Calculated properties

ZrO2:Sc,H (P21/c monoclinic) with 6.25% cation-site Sc and 3.12% anion-site H, stress-free, one quasi-random Zr30Sc2O62H2 cell / r²SCAN+rVV10 / density: 5.667 g/cm³ / effective polar phonon frequency: 360 cm-1